Calculated properties

* CaAg2SbS4 [I-4m2]: r2SCAN colour CIELAB (L*) 61, colour CIELAB (a*) 1, colour CIELAB (b*) -6, colour CIELAB (C*) 7
* BiS₂Ti [R-3m]: r2SCAN colour CIELAB (L*) 72, colour CIELAB (a*) -1, colour CIELAB (b*) 0.00, colour CIELAB (C*) 1
* YNiGe2 [Immm]: r2SCAN colour CIELAB (L*) 76, colour CIELAB (a*) -1, colour CIELAB (b*) 3, colour CIELAB (C*) 3
* NS₃Ti₃ [P2₁/m]: r2SCAN colour CIELAB (L*) 71, colour CIELAB (a*) -1, colour CIELAB (b*) 10, colour CIELAB (C*) 10
* Sc6BiSb2Te3 [C2/m]: r2SCAN+rVV10 colour CIELAB (L*) 66, colour CIELAB (a*) -1, colour CIELAB (b*) -1, colour CIELAB (C*) 1
* Au₂Si₂Y [P4/nmm]: r2SCAN colour CIELAB (L*) 80, colour CIELAB (a*) -2, colour CIELAB (b*) 3, colour CIELAB (C*) 3
* CuP₃W₂ [C2/m]: r2SCAN colour CIELAB (L*) 74, colour CIELAB (a*) 1, colour CIELAB (b*) 2, colour CIELAB (C*) 2
* Au5Zn2 [Ibam]: r2SCAN colour CIELAB (L*) 87, colour CIELAB (a*) 1, colour CIELAB (b*) 4, colour CIELAB (C*) 4
* MgAu5 [C2/m]: r2SCAN colour CIELAB (L*) 85, colour CIELAB (a*) 6, colour CIELAB (b*) 18, colour CIELAB (C*) 19
* BLa₂Pd₆Sb [R-3m]: r2SCAN colour CIELAB (L*) 74, colour CIELAB (a*) 0.00, colour CIELAB (b*) 9, colour CIELAB (C*) 9
* MgHfZn3 [Cmcm]: r2SCAN colour CIELAB (L*) 81, colour CIELAB (a*) 2, colour CIELAB (b*) -2, colour CIELAB (C*) 3
* InIr₂Ta [P4/mmm]: r2SCAN colour CIELAB (L*) 81, colour CIELAB (a*) -2, colour CIELAB (b*) 8, colour CIELAB (C*) 8
* AuIr₂Mg₆ [P-3m1]: r2SCAN colour CIELAB (L*) 78, colour CIELAB (a*) 2, colour CIELAB (b*) 0.00, colour CIELAB (C*) 2
* Ag₂Ga₃La₂ [C2/m]: r2SCAN colour CIELAB (L*) 81, colour CIELAB (a*) -2, colour CIELAB (b*) 3, colour CIELAB (C*) 4
* As₂NbSi₂V [P4mm]: r2SCAN colour CIELAB (L*) 77, colour CIELAB (a*) -1, colour CIELAB (b*) -3, colour CIELAB (C*) 3
* Ga₂LaPtZn [Imm2]: r2SCAN colour CIELAB (L*) 80, colour CIELAB (a*) 2, colour CIELAB (b*) 9, colour CIELAB (C*) 10
* SrNiPdBi2 [P21/m]: r2SCAN colour CIELAB (L*) 69, colour CIELAB (a*) 15, colour CIELAB (b*) 6, colour CIELAB (C*) 16
* Ca₄Ga₃Ni₂ [C2/m]: r2SCAN colour CIELAB (L*) 79, colour CIELAB (a*) 1, colour CIELAB (b*) 5, colour CIELAB (C*) 5
* Sc2PdAgGa4 [Amm2]: r2SCAN colour CIELAB (L*) 79, colour CIELAB (a*) 0.00, colour CIELAB (b*) 3, colour CIELAB (C*) 3
* CaInNi₂ [Pmma]: r2SCAN colour CIELAB (L*) 80, colour CIELAB (a*) 0.00, colour CIELAB (b*) 7, colour CIELAB (C*) 7
* Ga₂MgRh₂ [P4/mbm]: r2SCAN colour CIELAB (L*) 76, colour CIELAB (a*) 0.00, colour CIELAB (b*) 4, colour CIELAB (C*) 4
* LaMgSi [C2/m]: r2SCAN colour CIELAB (L*) 77, colour CIELAB (a*) 1, colour CIELAB (b*) 1, colour CIELAB (C*) 1
* Nb2VIr [P42/mmc]: r2SCAN colour CIELAB (L*) 85, colour CIELAB (a*) -1, colour CIELAB (b*) 2, colour CIELAB (C*) 2
* Ca₃In₂Zn₉ [Immm]: r2SCAN colour CIELAB (L*) 86, colour CIELAB (a*) 0.00, colour CIELAB (b*) 2, colour CIELAB (C*) 2
* Pt₂Sc₃Si₃ [Cmcm]: r2SCAN colour CIELAB (L*) 73, colour CIELAB (a*) 1, colour CIELAB (b*) 1, colour CIELAB (C*) 1
* In₃PdSr₂ [P6₃/mmc]: r2SCAN colour CIELAB (L*) 78, colour CIELAB (a*) 0.00, colour CIELAB (b*) -2, colour CIELAB (C*) 2
* CuMg₂Ni₂Sc₅ [P4/mbm]: r2SCAN colour CIELAB (L*) 77, colour CIELAB (a*) 2, colour CIELAB (b*) -1, colour CIELAB (C*) 2
* N₄NbSc₂Zr [P2/m]: r2SCAN colour CIELAB (L*) 83, colour CIELAB (a*) -1, colour CIELAB (b*) 47, colour CIELAB (C*) 47
* Cu₂La₄Sn₅ [C2/m]: r2SCAN colour CIELAB (L*) 78, colour CIELAB (a*) 0.00, colour CIELAB (b*) 4, colour CIELAB (C*) 4
* N₃OSc₄ [Pm-3m]: r2SCAN colour CIELAB (L*) 34, colour CIELAB (a*) -3, colour CIELAB (b*) -29, colour CIELAB (C*) 29
* Ca2Ir3GaGe4 [P-4m2]: r2SCAN colour CIELAB (L*) 76, colour CIELAB (a*) 5, colour CIELAB (b*) 1, colour CIELAB (C*) 6
* AgBaIn₂Sn [Imm2]: r2SCAN colour CIELAB (L*) 80, colour CIELAB (a*) -1, colour CIELAB (b*) 1, colour CIELAB (C*) 1